We ran HISS on the intermetallic Mg4In3(0001) surface (space group P63/m, #176) (film thickness 5.3 Å) and found that its work function Φ is 3.96 eV.
When the (010) facet of FrCuAs (francium copper arsenide) (space group C2/m, #12) (film thickness 6.2 Å) is calculated with PBEsol, the work function Φ is 3.18 eV.
When the intermetallic Mg3PtAu2(110) surface (space group P4/mmm, #123) (film thickness 11.2 Å) is calculated with BLYP, the work function Φ is 3.49 eV.
We ran HSE06 on the (10-10) facet of ZrFeSb (zirconium iron antimonide) (space group P63mc, #186) (film thickness 11.2 Å) and found that its work function Φ is 4.15 eV.